{"formula": "Li2TaNbO6", "sg": "R3", "case": "R3 configuration, 40% heteroatomic pairs", "xc": "GGA-PBEsol", "remark": "doubtful: it includes the strain energy of another functional's geometry", "energy difference ΔE with respect to the R3 arrangement having 70% dissimilar-atom pairs [meV atom⁻¹]": 107.2}